DFT results

Calculations on InB₆N₄As₃ [Imm2] ((010)-plane biaxial strain: -2.4%) with r²SCAN yield a maximum first-shell bond length around indium of 2.109 Å and a strain along the (010) plane normal of 1.182 %.
Calculations on IrIn₂ intermetallic [Fddd] with r²SCAN yield a maximum first-shell bond length around indium of 3.147 Å.
Calculations on Hf₃InO (hafnium indium oxide) [Cmcm] with r²SCAN yield a maximum first-shell bond length around indium of 3.264 Å.
Calculations on CrVO4-type indium orthovanadate with HSE yield a maximum first-shell bond length around indium of 2.184 Å.
With GGA-PBEsol, we obtain for In₂Se (diindium selenide) [Fmm2] (under an applied pressure of 4.5 GPa) a maximum first-shell bond length around indium of 3.077 Å and a volumetric strain of -14.47 %.
With r²SCAN, we obtain for Sr7In3O2 [Cmmm] (-2% uniaxial strain along [100]) a maximum first-shell bond length around indium of 3.838 Å and an average Poisson strain of 0.566 %.
Calculations on Ni₄CuAgIn₆ intermetallic [P2/m] (ε_[100] = +2.4%, uniaxial) with r²SCAN yield a maximum first-shell bond length around indium of 3.234 Å and an average Poisson strain of -0.721 %.
Calculations on InS (indium(II) sulfide) [Pnnm] with r²SCAN yield a maximum first-shell bond length around indium of 2.801 Å.
With r²SCAN, we obtain for brownmillerite Sr₂In₂O₅ ((100)-plane biaxial strain: +1.6%) a maximum first-shell bond length around indium of 2.247 Å and a strain along the (100) plane normal of -1.607 %.
With r²SCAN, we obtain for AgAu₅In₄Sb₄ (silver gold indium antimonide) [P1̄] ((100)-plane biaxial strain: +1.5%) a maximum first-shell bond length around indium of 2.943 Å and a strain along the (100) plane normal of -1.564 %.
With r²SCAN, we obtain for In5N2Sb3 [Imm2] a maximum first-shell bond length around indium of 3.418 Å.
With r²SCAN, we obtain for In7Pb5 [Pmm2] a maximum first-shell bond length around indium of 3.697 Å.
Calculations on InGaPAs [Pmm2] ((001)-plane biaxial strain: -0.8%) with HSE yield a maximum first-shell bond length around indium of 2.600 Å and a strain along the (001) plane normal of 0.724 %.
With r²SCAN, we obtain for K₄InBrCl₄ [Cm] ((001)-plane biaxial strain: +2.4%) a maximum first-shell bond length around indium of 3.276 Å and a strain along the (001) plane normal of -1.737 %.
Calculations on In5GaAl2N2P6 [Cm] (-1% uniaxial strain along [001]) with r²SCAN yield a maximum first-shell bond length around indium of 2.566 Å and an average Poisson strain of 0.305 %.
With r²SCAN, we obtain for In2GaP2As [Immm] (at 15 GPa) a maximum first-shell bond length around indium of 2.698 Å and a volumetric strain of -12.41 %.
Calculations on In₅P₃Sb₂ [Imm2] ((001)-plane biaxial strain: +3%) with r²SCAN yield a maximum first-shell bond length around indium of 2.867 Å and a strain along the (001) plane normal of -3.365 %.
With r²SCAN, we obtain for Hf₅TiRh₈In₂ intermetallic [P2/m] ((100)-plane biaxial strain: -2.4%) a maximum first-shell bond length around indium of 3.195 Å and a strain along the (100) plane normal of 3.499 %.
Calculations on Au3Ni4In2 [C2/m] (+2% biaxial strain in the (001) plane) with r²SCAN yield a maximum first-shell bond length around indium of 2.913 Å and a strain along the (001) plane normal of -2.024 %.
With r²SCAN, we obtain for LaIn₂BiSe₄ (lanthanum indium bismuth selenide) [P2/m] ((010)-plane biaxial strain: +2.4%) a maximum first-shell bond length around indium of 3.413 Å and a strain along the (010) plane normal of -1.548 %.
Calculations on In2Te [Cmcm] with r²SCAN yield a maximum first-shell bond length around indium of 3.208 Å.
Calculations on YSc3In2N6 [Amm2] (-3.6% biaxial strain in the (001) plane) with r²SCAN yield a maximum first-shell bond length around indium of 2.634 Å and a strain along the (001) plane normal of 3.808 %.
With r²SCAN, we obtain for Sr₂IrInO₆ (strontium iridium indium oxide) [C2/m] ((001)-plane biaxial strain: -0.75%) a maximum first-shell bond length around indium of 2.138 Å and a strain along the (001) plane normal of 0.779 %.
Calculations on PdCoNiAuIn₆ [Pm] ((001)-plane biaxial strain: -3%) with r²SCAN yield a maximum first-shell bond length around indium of 3.567 Å and a strain along the (001) plane normal of 3.511 %.